{"compound": "clean GaAs(001) β2(2×4)", "system": "reaction Al(CH3)3(g) → Al(CH3)2* + CH3* (dissociative adsorption) at the two atoms of one dimer (bare As and bare As), the dimer is a top one, 2.55 nm² cell", "method": "rev-vdW-DF2//r2SCAN+rVV10", "remark": "not checked against measurements", "adsorption energy before reaction (negative if bound) [eV]": -0.87, "reaction energy (from the separated reactants to the product) [eV]": -1.03}
{"compound": "orthorhombic Ni₂Si", "space_group": "Pnma, orthorhombic", "system": "point defect Niᵢ", "method": "r2SCAN + transition-state theory with r2SCAN vibrations", "remark": "this method missed its lab check on diffusion in compounds", "log10 of the defect's own diffusion coefficient in cm²/s at 300 °C (along c)": -4.8}
{"compound": "Si₀.₅Ge₀.₅(100) slab with one Si-bound OH and one Ge-bound H per dimer, alternating between the two sides of the row", "system": "surface Ge atom (bonded to Si and 3 Ge; 2.7 Å below the surface's top heavy atom; one of 3 alike)", "method": "r2SCAN ΔSCF on r2SCAN+rVV10 geometries", "remark": "one random arrangement of the alloy; a 3p hole stands in for the 3d one", "core-level Ge 3d5/2 binding energy (from the vacuum level, calibrated to one measured line) [eV]": 33.27, "core-level Ge 3d5/2 binding-energy shift (relative to the substrate's own line) [eV]": -0.05, "initial-state part of the Ge 3d5/2 shift (relative to the substrate's own line) [eV]": -0.08, "final-state (screening) part of the Ge 3d5/2 shift (relative to the substrate's own line) [eV]": 0.03}
{"compound": "amorphous SiO₂ with 4.1 OH/nm²", "system": "tetrakis(dimethylamido)hafnium adsorbed on a full inhibitor layer of CF3COOH (bound by CF3COOH + OH* → C2O2F3* + H2O; 3.4 per nm²), less one molecule per cell,, 1.45 nm² cell, gas at 10 Pa", "method": "transition-state theory on optB88-vdW//r2SCAN+rVV10", "remark": "not checked against measurements; one patch of a glass that a learned potential made; the slab has a lower form; with estimated vibrations", "log10 of the equilibrium fractional coverage by the intact molecule, ignoring reactions (250 °C)": -6.5}
{"compound": "hydroxylated monoclinic HfO2(-111), with 2.3 terminal OH and 2.3 bridging OH per nm²", "system": "O atom (in Br2HHfO; bonded to H and Hf) of the adsorbed product of the step O-HfBr3* + H2O → O-HfBr2(OH)* + HBr (earlier: HfBr4 binds at O-H and loses Br as HBr), coverage 0.76 per nm²", "method": "r2SCAN ΔSCF on r2SCAN+rVV10 geometries", "remark": "not checked against measurements; the product may have lower forms", "core-level O 1s binding-energy shift (relative to O bonded to 2 H in gaseous H2O) [eV]": -3.27, "initial-state part of the O 1s shift (relative to O bonded to 2 H in gaseous H2O) [eV]": -0.21, "final-state (screening) part of the O 1s shift (relative to O bonded to 2 H in gaseous H2O) [eV]": -3.06}
{"compound": "a-Ta₃N₅", "system": "one H2O molecule, at one cell's lowest site, centred 2.33 Å from the nearest atom of the undisturbed glass, closest contact H to N 2.20 Å, at rest", "method": "r2SCAN+rVV10", "remark": "a learned potential made the glass; for the intact gas, which may also react with the glass", "Bader charge of the molecule [e]": 0.01, "longest bond length in the molecule [Å]": 0.984, "largest displacement of an atom of the glass [Å]": 0.20, "strain energy of the glass [eV]": 0.46}
{"compound": "Ti atom at the [1-100]-axis symmetric tilt grain boundary on the (11-22) plane of hcp Ru", "system": "one solute atom per 0.95 nm²", "method": "DFT-PBEsol", "remark": "only its sign in r2SCAN was checked against measurements", "Rice-Wang change in the work of separation per solute atom (negative if embrittling) (solute at its most stable site on either fracture surface) [eV]": -0.18}
{"compound": "the gas-phase reaction Ni(CO)3(OH2) → Ni(CO)2(OH2) + CO", "method": "a collision-limit estimate on CCSD(T)//PBE0-D3(BJ)", "remark": "not checked against measurements", "log10 of an upper bound on the high-pressure rate constant in s⁻¹ (200 °C)": 5.0, "log10 of an upper bound on the high-pressure rate constant in s⁻¹ (300 °C)": 7.2, "log10 of an upper bound on the high-pressure rate constant in s⁻¹ (400 °C)": 8.8}